First-principles data

Ba2PBr (R-3m) / DFT-HSE06 / calculated energy band gap: 1.95 eV